Computed values

| formula | theory | bulk modulus [GPa] |
|---|---|---|
| olivine-type Er$_2$S$_4$Zn | r²SCAN | 74 |